crystal & system & theory & remark & result \\
\hline
amorphous indium gallium zinc oxide with an atomic ratio of In:Ga:Zn = 4:1:1 & O atom (neighbours Ga at 1.86 Å (which has 5 O), Ga at 1.89 Å (5 O), In at 2.23 Å (6 O), In at 2.29 Å (6 O)), pristine structure from quench run 1, 1 eV line broadening, absolute energy scale set by the measured peak of ZnO & r2SCAN with half a core hole & not checked against measurements; a learned potential made the glass & peak cross-section of the O K-edge absorption (1st of 3 peaks) 0.93 Mb; peak cross-section of the O K-edge absorption (2nd of 3 peaks) 1.26 Mb; peak cross-section of the O K-edge absorption (3rd of 3 peaks) 1.06 Mb \\
cleavage of Si-O in Si(CH2CH2CF3)(OH)2-OSiH3 by H3PO4 in water, Si(CH2CH2CF3)(OH)2-OSiH3 being a cluster model of either a low-k film or a silane monolayer & 3 additional explicit water molecules, 1 M etchant, associative mechanism & LC-ωPBE-D3(BJ)/SMD//B3LYP-D4 & this method missed its lab check; the change with temperature is unreliable; a lower path may exist & log10 of the Eyring rate per bond in s⁻¹ (80 °C, 1 mol/L of etchant) -0.3; log10 of the Eyring rate per bond in s⁻¹ (160 °C, 1 mol/L of etchant) 0.1 \\